Calculated properties

monoclinic Ga₂Ge₂O₇ (C2/c, no. 15) | HSE06@PBE | calculated band gap 4.29 eV
antifluorite dimagnesium plumbide(110), thickness t = 4.9 Å | DFT (PBE) | surface energy 0.45 J/m2
Heusler MnCo₂Si(110) (Fm3̄m, no. 225), thickness t = 5.9 Å | r2SCAN meta-GGA | calculated band gap 0.00 eV; vs expt.: bulk MnCo2Si (full-Heusler, Fm-3m): band gap 0 eV (metallic, no gap)
FePd (R-3m) | MACE-MPA-0 (machine-learned potential) | shear modulus (Hill average) 64.11 GPa | Young's modulus (Hill average) 170.1 GPa | elastic constant C11 271.0 GPa | elastic constant C12 120.7 GPa | elastic constant C13 91.55 GPa | elastic constant C33 323.3 GPa